Calculations on BaMg2Si2O7 [C2/c] (-1% axial strain in the [100] direction) with PBEsol yield a calculated bandgap energy of 4.71 eV.
Calculations on Hg2Zn5S7 [I-4m2] (-1% biaxial strain in the (001) plane) with DD-PBE0 yield a calculated bandgap energy of 1.75 eV.
With r2SCAN, we obtain for Ir4CuNi3 [P-1] a calculated bandgap energy of 0.00 eV.
Calculations on Ta2HfGe3C6 [P3m1] with HSE06 yield a calculated bandgap energy of 0.00 eV.
Calculations on Co7Sn [Fm-3m] (+2.4% uniaxial strain along [110]) with LDA yield a calculated bandgap energy of 0.00 eV.
With HSE06, we obtain for Sc4CuO7 [C2/m] a calculated bandgap energy of 0.00 eV.
With HSE06, we obtain for K2PdHg2Cl8 [C2/m] a calculated bandgap energy of 3.46 eV.
With SG4, we obtain for Zr2Nb2C3 [C2/m] a calculated bandgap energy of 0.00 eV.
Calculations on CuScBrI3 [P1] with r²SCAN0+SOC yield a calculated bandgap energy of 4.35 eV.
Calculations on VFePd4 [Cmmm] with PBEsol+SOC (remark: doubtful) yield a calculated bandgap energy of 0.00 eV.
Calculations on Ga2SiSe [I-42d] with LDA yield a calculated bandgap energy of 0.79 eV.
With HSE06, we obtain for LaAuSe2 [Pnnm] (with the lattice vectors of LaAuS2) a calculated bandgap energy of 1.92 eV.